Q: What does r2SCAN meta-GGA give for RhCo3 [R-3m]?
A: The DOS within ~0.4 eV of EF is 0.886 states/eV per atom, the spin polarization P close to the Fermi level is -62.49 % and the highest spin moment of any atom is 2.118 μ_B.

Task: estimate the MS-B86bl result for Y substituting for Sc in ScZr4N4 [I4/m] (1 in 4).
Answer: DOS within ~0.4 eV of EF 0.349 states/eV per atom

Q: What does r2SCAN meta-GGA give for La2RuCo3 [P63/mmc]?
A: The DOS within ~0.4 eV of EF is 1.234 states/eV per atom.

Task: estimate the DFT (PBEsol) result for the Sn_In^0 defect in InSn2Se4 [I-42d] (periodic cell with 28 atoms).
Answer: DOS within ~0.4 eV of EF 0.347 states/eV per atom

Q: What does BLYP give for neutral antisite vanadium on the tantalum sublattice in TaVAl [Imma] (periodic cell with 36 atoms)?
A: The DOS within ~0.4 eV of EF is 0.867 states/eV per atom.

Q: What does vdW-DF2 give for the Vac_Al^0 defect (14-fold site) in VNi2Al3 [P4/mmm] (periodic cell with 24 atoms)?
A: The DOS within ~0.4 eV of EF is 0.615 states/eV per atom.

Task: estimate the r2SCAN+SOC result for the In_i^0 defect in Zr4InN3 [P63/mmc] (periodic cell with 48 atoms).
Answer: DOS within ~0.4 eV of EF 0.314 states/eV per atom

Q: What does optB88-vdW give for Nb5CrCN5 [Pm] (remark: not the ground state)?
A: The DOS within ~0.4 eV of EF is 0.424 states/eV per atom, the spin polarization P close to the Fermi level is 6.22 % and the highest spin moment of any atom is 2.779 μ_B.

Task: estimate the DFT (PBEsol) result for a neutral Fe-on-V antisite in V6FeIr [Pm-3] (32-atom cell).
Answer: DOS within ~0.4 eV of EF 0.867 states/eV per atom, spin polarization P close to the Fermi level 1.17 %, total spin moment per cell 1.099 μ_B and highest spin moment of any atom 1.039 μ_B

Task: estimate the rVV10 result for a neutral S vacancy (site 1 of 3) in VSnS3Te [P3m1] (24-atom cell) (remark: doubtful: the cell, or its vacuum, may be too small for this result).
Answer: DOS within ~0.4 eV of EF 0.476 states/eV per atom, spin polarization P close to the Fermi level 23.39 %, total spin moment per cell 1.397 μ_B and highest spin moment of any atom 1.308 μ_B

Task: estimate the HSE12s result for Ti2NiAl3 [P63/mmc].
Answer: DOS within ~0.4 eV of EF 0.310 states/eV per atom, spin polarization P close to the Fermi level -15.31 % and highest spin moment of any atom 1.182 μ_B

Task: estimate the DFT (PBEsol) result for the C_P defect in Ca5SbP2 [Fmmm] (1-in-8 replacement).
Answer: DOS within ~0.4 eV of EF 0.283 states/eV per atom

Task: estimate the DFT (PBEsol) result for the Mo_Nb defect (12-fold site) in Be2Nb3 [P4/mbm] (1-in-18 replacement).
Answer: DOS within ~0.4 eV of EF 0.844 states/eV per atom

Task: estimate the r2SCAN meta-GGA result for the Fe_Ru defect in RuCuO4 [Pnc2] (1-in-4 replacement) (remark: doubtful: the cells may be in different spin or electronic states, so their differences needn't come from the stated change).
Answer: DOS within ~0.4 eV of EF 0.380 states/eV per atom, spin polarization P close to the Fermi level 1.81 % and total spin moment per cell 0.786 μ_B

Task: estimate the HSE12s result for Nb3Fe7CoAl [P3m1] (remark: not the ground state).
Answer: DOS within ~0.4 eV of EF 0.434 states/eV per atom, spin polarization P close to the Fermi level 16.27 % and highest spin moment of any atom 3.270 μ_B

Q: What does DFT (PBEsol) give for Zr2TaSi2 [P4/mbm] (remark: doubtful: the average over energy may be far from the value at the Fermi level itself, and can even change the other way)?
A: The DOS within ~0.4 eV of EF is 0.470 states/eV per atom.

Task: estimate the r2SCAN+rVV10 result for C substituting for N (site 6 of 7) in Hf2Ti2Cr3N7 [R3m] (14.3% C) (remark: doubtful).
Answer: DOS within ~0.4 eV of EF 0.259 states/eV per atom, spin polarization P close to the Fermi level -35.40 %, total spin moment per cell 6.257 μ_B and highest spin moment of any atom 2.324 μ_B

Q: What does r2SCAN meta-GGA give for Rh2Te [P31m]?
A: The DOS within ~0.4 eV of EF is 0.603 states/eV per atom.

Task: estimate the HSE06 hybrid DFT result for a neutral Se vacancy in Ag2SbTe2Se [Cm] (36-atom cell) (remark: doubtful: the average over energy may be far from the value at the Fermi level itself, and can even change the other way).
Answer: DOS within ~0.4 eV of EF 0.438 states/eV per atom

Task: estimate the HSE06 hybrid DFT result for the O_i^0 defect in Sc6Sb5Se [C2/m] (periodic cell with 36 atoms).
Answer: DOS within ~0.4 eV of EF 0.152 states/eV per atom

Q: What does r2SCAN+SOC give for Au substituting for Ir (site 1 of 2) in Ti2MnIr2NiAl2 [P-4m2] (1 in 8)?
A: The DOS within ~0.4 eV of EF is 0.370 states/eV per atom.

Task: estimate the HSE06 hybrid DFT result for the V_Cu^0 defect in YPd8Cu4 [C2/m] (periodic cell with 26 atoms).
Answer: DOS within ~0.4 eV of EF 0.409 states/eV per atom

Task: estimate the HSE06 hybrid DFT result for the V_Zr^0 defect (site 2 of 3) in Zr3Ta2Ti3Si8 [Pm] (periodic cell with 32 atoms).
Answer: DOS within ~0.4 eV of EF 0.333 states/eV per atom

Q: What does HSE06 hybrid DFT give for vanadium at the niobium position (4-fold site) in Nb5Si3 [Fmmm] (1-in-20 replacement)?
A: The DOS within ~0.4 eV of EF is 0.331 states/eV per atom.

Task: estimate the HSE06 hybrid DFT result for Hf substituting for Zr in ScZrAl [I4mm] (1 in 9).
Answer: DOS within ~0.4 eV of EF 0.542 states/eV per atom

Task: estimate the DFT (PBEsol) result for the Ag_Au^0 defect (site 1 of 2) in Ba8Au5Ag [I-4] (periodic cell with 28 atoms).
Answer: DOS within ~0.4 eV of EF 0.792 states/eV per atom

Q: What does LAK give for RhPd7 [Fm-3m]?
A: The DOS within ~0.4 eV of EF is 1.620 states/eV per atom.

Task: estimate the r2SCAN+SOC result for Sc5Si3 [P63/mcm].
Answer: DOS within ~0.4 eV of EF 0.606 states/eV per atom

Q: What does r2SCAN+rVV10 give for the C_i^0 defect in ScMnGe [P31m] (periodic cell with 27 atoms)?
A: The DOS within ~0.4 eV of EF is 0.583 states/eV per atom, the spin polarization P close to the Fermi level is -33.87 %, the total spin moment per cell is 31.65 μ_B and the highest spin moment of any atom is 3.778 μ_B.

Q: What does DFT-LDA give for the Zn_Mg^0 defect (12-fold site) in Mg2ScZn [P4mm] (periodic cell with 32 atoms)?
A: The DOS within ~0.4 eV of EF is 0.703 states/eV per atom.

Q: What does N12 give for the Se_Pt^0 defect (site 3 of 3) in VPt3SSe7 [Pm] (periodic cell with 24 atoms)?
A: The DOS within ~0.4 eV of EF is 0.390 states/eV per atom, the spin polarization P close to the Fermi level is 38.01 %, the total spin moment per cell is 2.796 μ_B and the highest spin moment of any atom is 1.394 μ_B.

Task: estimate the r2SCAN meta-GGA result for the Zn_Cu defect in Ba2CuO3 [Immm] (1-in-5 replacement).
Answer: DOS within ~0.4 eV of EF 0.137 states/eV per atom